First-principles data

r²SCAN predicts that Pt$_2$PdRu (P4/mmm, tetragonal) (remark: metallic, and in good metals electrons carry most of the heat) has a Pugh's ductility index (B/G) of 2.50, a longitudinal sound velocity of 4.85 km/s, a transverse sound velocity of 2.48 km/s, an average sound velocity of 2.77 km/s, a Debye temperature of 337 K and a minimum lattice thermal conductivity of 0.91 W/m-K.
r²SCAN gives Sn$_4$Cu$_4$Hf$_3$ (I$\bar{4}$2m, tetragonal) a CIELAB lightness L* of 75, a CIELAB red-green coordinate a* of 4, a color parameter b* of 1 and a chroma C* of 4.
r²SCAN+rVV10 predicts that Ag$_2$BaSb$_2$ (P4/nmm, tetragonal) has a N(E$_F$) of 0.33 per eV per atom.
r²SCAN gives AlZn$_4$Cu$_3$ (C2/m, monoclinic) a ΔH$_f$ of -0.1 eV atom⁻¹.
r²SCAN+rVV10 shifted to the HSE06 gap gives C$_{10}$H$_{13}$BrN$_2$O$_4$ (P2$_1$, monoclinic) an energy at which direct absorption first reaches 1 per micrometre of 3.33 eV, a calculated E$_{onset}$ − E$_g$ of 0.21 eV, an energy at which direct absorption first reaches 10 per micrometre of 4.04 eV, a direct optical absorption coefficient α at λ = 589 nm of 0.00 per μm and a photovoltaic efficiency limit of a 0.5 μm film from direct optical transitions of 2.1 %.
r²SCAN predicts that MgTiNiRh (F-43m) has an avg. Bader charge (Mg) of 1.58 e, an avg. Bader charge (Ti) of 1.42 e, an avg. Bader charge (Ni) of -1.09 e and an avg. Bader charge (Rh) of -1.91 e.
r²SCAN gives BaZnSn (P63/mmc) a plasma energy of 1.54 eV, a v$_F$,rms of 3.65 ×10⁵ m/s, an interconnect figure of merit ρλ of 88.5 ×10⁻¹⁶ Ω m², a lowest Drude plasma frequency of 0.81 eV, an ω$_p$,max of 1.80 eV and a ρ × λ (best axis) of 69.2 ×10⁻¹⁶ Ω m².
r²SCAN+rVV10 predicts that KTlHgSnTe4 (I222) has an electron DOS mass m$_{de}$ of 0.75 m0, an effective density of states in the conduction band at room temperature of 1.6e+19 per cm³, a ΔE to next CB of 1.13 eV, an effective hole mass of 0.92 m0, a density of states effective mass of holes of 2.6 m0 and a N$_V$ (300 K) of 1.1e+20 per cm³.